r²SCAN gives a sodium substitutional on carbon in 4H-SiC [P6₃mc] (at the 2b Wyckoff position with 4 Si nearest neighbours, average distance 1.88 Å) (remark: this charge state isn't settled) a Bader charge on Na for defect charge state q = +3 of 0.74 e, a Bader charge on Na for defect charge state q = +2 of 0.75 e, a Bader charge on Na for defect charge state q = +1 of 0.76 e and a Bader charge on Na for defect charge state q = -1 of 0.76 e.
r²SCAN gives a sodium substitutional on aluminum in ordered Ga₀.₁₂₅Al₀.₈₇₅N [Cm] (chemically ordered alloy, 2a site, 4 N neighbors, mean bond length 1.90 Å) a Bader charge on Na for defect charge state q = -2 of 0.81 e.
r2SCAN+rVV10 predicts that a sodium substitutional on indium in zinc-blende InP [F4̄3m] has a Bader charge on Na for defect charge state q = -2 of 0.79 e.